Calculated properties

Si substituting for Al in hexagonal AlGeLa (space group P6₃/mmc, hexagonal) (1 in 12) was studied in r²SCAN-L (remark: doubtful: it includes the strain energy of another functional's geometry), where its substitution energy equals 0.6 eV.
Neutral Al on the Au site (12-fold site) in hexagonal Al₃Au₇ (space group P6₃mc, hexagonal) (40-atom cell) was studied in DFT-PBEsol, where its density of states within about 0.4 eV of the Fermi level equals 0.288 states/eV per atom.
Ni substituting for Pt (site 1 of 2) in Pt3Al (space group I4/mcm) (1 in 24) was studied in PET-OMat-S (machine-learned potential), where its substitution energy equals 0.4 eV.
Within DFT-HSE06, the rhombohedral Cl₆LuNa₃ (101̄0) surface (space group R3̄, rhombohedral) (8.1 Å film) is found to have a computed smallest direct gap of 6.010 eV.